Compound & Symmetry & System & Method & Remark & Result \\
\hline
Ir interstitial in a-Al2SiO5 & - & defect charge +3, EF at mid-gap, mean over cells (lowest-energy site in each) & r2SCAN+rVV10 on r2SCAN geometries & not checked against measurements; a learned potential made the glass & insertion energy relative to bulk Ir 6.82 eV; solution energy relative to a free iridium atom -0.76 eV \\
amorphous phase of In-Ga-Zn-O with 1:2:1 cation stoichiometry & - & metal with a share of the trapped electrons at an O vacancy holding one H (charge -1; with two electrons trapped on metals) & r2SCAN ΔSCF & not checked against measurements; a learned potential made the glass; without the cell's charged background, about 0.2 eV higher per unit of positive charge; some sites may ionize in a larger cell; most sites are probably less stable than at charge +1 & mean shift in Zn 2p core-electron binding energy (ΔCEBE) across 7 sites where the atom is zinc, measured from that element's average in the defect-free film -0.21 eV; minimum Zn 2p core-level binding-energy shift over 7 Zn sites (relative to the Zn mean in the defect-free film) -0.53 eV; Zn 2p core-level binding energy shift relative to the Zn average in the defect-free film (maximum over 7 sites where the atom is Zn) 0.10 eV \\
ferroelectric orthorhombic HfO2 & - & F–Sc complex (F_{O}–Sc_{Hf}), charge -1, spin 1/2, on the O site with 3 Hf at a mean 2.10 Å, about C1 symmetry, nucleus: Hf with 7 O at 2.06 to 2.25 Å, 3.44 Å from the atom with the most spin & PBEsol on HSE06 geometries & hardly checked against measurements for such a metal; this charge is never the stable one; the electron may be partly the host's own; the orbital term is left out, and may be large; the isotropic part lacks core polarization & isotropic hyperfine coupling constant of ¹⁷⁷Hf -6.52 MHz; dipolar ¹⁷⁷Hf hyperfine coupling constant T (A∥ = a_iso + 2T) 2.32 MHz \\
Mo(110)-(2×1) with 0.5 ML of O in threefold hollow sites & - & surface Mo atom (bonded to 2 O and 10 Mo, and to F of the adsorbate; 1.1 Å below the adsorbate-free surface's top heavy atom) beside reacted ClF3 (split into Cl (on Mo) and 3 × F (on Mo)), surface coverage 0.89 nm⁻² & r2SCAN ΔSCF on r2SCAN+rVV10 geometries & its lab check passed, but had no case like this; other products may be lower & Mo 3d5/2 core-level binding energy relative to EF (calibrated against one experimental peak) 228.44 eV; Mo 3d5/2 chemical shift referenced to the substrate's own Mo 3d5/2 line 0.54 eV; Mo 3d5/2 core-level shift excluding final-state screening, relative to the same line of the substrate 0.66 eV; final-state relaxation term in BE(Mo 3d5/2) − BE(substrate Mo 3d5/2) -0.12 eV \\
cubic O3Y2 & #206 & Si–Zr complex (Si_{Y}–Zr_{Y}), charge +1, spin 1/2, on the Y site with 6 O at a mean 2.28 Å and the Y site with 6 O at a mean 2.28 Å, about C1 symmetry, nucleus: Y with 6 O at 2.21 to 2.66 Å, 3.98 Å from the atom with the most spin & HSE06 & hardly checked against measurements for such a metal; this charge is never the stable one; the isotropic part lacks core polarization & ⁸⁹Y hyperfine A-tensor eigenvalue of smallest magnitude -29.8 MHz; ⁸⁹Y principal hyperfine coupling constant (intermediate in magnitude) -30.6 MHz; yttrium-89 principal hyperfine coupling of greatest magnitude -39.4 MHz \\
amorphous SrTiO3 network & - & reaction Sr-O + H2 → Sr-H + H-O of one molecule with one Sr-O bond, one typical bond of length 2.48 Å, attacked Sr linked to 6 O, leaving O linked to 1 Ti and 3 Sr making 99°, 110° and 149° with the bond, clean site before exposure & r2SCAN+rVV10 & a learned potential made the glass & Bader charge on the attacked Sr atom 1.61 e; atoms-in-molecules (AIM) net charge of the leaving oxygen -1.30 e \\
hydroxylated α-cristobalite SiO2(101) (single silanols, 4.9 OH/nm²) & - & band of the symmetric C-H stretch of CH3 bonded to O (2 modes per cell) at the reacting site after the step O-Hf(OMe)3* → O-HfH(OMe)2* + H2C=O (earlier: Hf(OMe)4 monomer binds at O-H and loses OMe as MeOH), lateral cell size 1.6 nm² & r2SCAN+rVV10 & not checked against measurements; the product may have lower forms & IR intensity per cell with the field normal to the surface 17 km/mol \\
Co(0001) at a terrace loading of 1.2 F/nm² & - & etch step *Co + *F → CoF(g) (the Co is an adatom, and takes F from the terrace), lateral cell area of 0.84 nm² & r2SCAN+rVV10 & not checked against measurements; the open-shell product is less sure & effective barrier including desorption, defined as the largest rise from any state to a later state 3.77 eV \\
corundum (Al2O3) & - & Co in an interstitial position, charge +1, spin 1, about S6 symmetry, nucleus: O with 4 Al at 1.88 to 2.03 Å and 1 Co at 2.05 Å, 2.05 Å from the atom with the most spin, mean of 6 alike & HSE06 & - & p-orbital spin population in the atom's PAW sphere 0.023 electrons \\
MgO & Fm-3m & interstitial Cu, charge +2, 1 unpaired electron, no free-carrier scattering, 1e20 defects/cm³ & r2SCAN + T-matrix and Boltzmann transport & this method missed its lab check on dopants that give free carriers; the defect's scattering is probably a little low; leaves out scattering by the defect's spin or reorientation & ⟨τph-def⁻¹⟩ at 2 THz (IFC perturbation only) 200 ns⁻¹; ⟨τph-def⁻¹⟩ at 3 THz (IFC perturbation only) 620 ns⁻¹; ⟨τph-def⁻¹⟩ at 4 THz (IFC perturbation only) 310 ns⁻¹; ⟨τph-def⁻¹⟩ at 6 THz (IFC perturbation only) 260 ns⁻¹; ⟨τph-def⁻¹⟩ at 8 THz (IFC perturbation only) 220 ns⁻¹; ⟨τph-def⁻¹⟩ at 12 THz (IFC perturbation only) 290 ns⁻¹ \\
N_O point defect close to the interface of amorphous Al2O3 on amorphous InGaZn4O7 & - & 2.2 Å from interface 1 in a-InGaZn4O7, coordinated by 4 Zn & TASK & one site in one model; the glass itself may hold the carrier; includes a wider rearrangement of the stack; the same calculation in HSE06 missed its lab check & (+5/+4) charge transition level above the a-InGaZn4O7 VBM 0.33 eV; (+4/0) charge transition level above the a-InGaZn4O7 VBM 0.23 eV \\
AlH(CH3)2* → Al(CH3)2* + H* step on Al-terminated Al3Ti(110) at a N(CH3)2 precoverage of 3.6 nm⁻² & - & simulation cell of 1.4 nm² in the surface plane & optB88-vdW//rev-vdW-DF2 & the same calculation in rev-vdW-DF2 missed its lab check on clean surfaces' barriers; the layer rearranges into a higher form than its reference, and a lower one may exist; an adsorbed state may be short-lived; it may split as it lands; only an estimate, as no saddle converged & energy barrier for the surface reaction from the adsorbed initial state 0.07 eV \\